Simulation summary

Formula	Case	Method	Remark	Result
Mo(110), with half a layer of O in threefold hollows (2×1)	reaction MoO2Cl2 → MoO2Cl* + Cl* (dissociative adsorption), 1.12 nm² cell	RPBE//r²SCAN+rVV10	not checked against measurements; other bonds change too; the path was followed in a higher electronic state	energy of the product relative to the separated reactants -0.07 eV
cubic diamond (carbon)	As_C–Mg_C, defect charge of +1	r²SCAN	such values missed their lab check; one k-point can split like atoms by about 0.3 eV	C 1s core-electron binding energy shift ΔCEBE referenced to defect-free bulk (initial-state model, mean of 3 atoms at a distance of 1.8 Å from the defect centre) -0.24 eV; ΔE_B(C 1s) relative to the perfect crystal (initial state, mean of 3 atoms 2.6 Å from the defect centre, 3rd highest value among 3 kinds of site there) 0.21 eV; initial-state chemical shift of the carbon 1s binding energy with respect to the defect-free host, averaged over 2 atoms 2.6 Å from the defect centre (2nd of 3 environments at that distance in descending order of value) 0.61 eV; initial-state ΔE_B(C 1s) w.r.t. perfect crystal (mean of 3 atoms at r = 2.6 Å from defect center, highest-valued of 3 site types at this r) 1.70 eV; C 1s core-electron binding energy shift ΔCEBE referenced to defect-free bulk (initial-state model, mean of 3 atoms at a distance of 3.0 Å from the defect centre) 1.52 eV; C 1s core-electron binding energy shift ΔCEBE referenced to defect-free bulk (initial-state model, mean of 2 atoms at a distance of 4.4 Å from the defect centre) 0.87 eV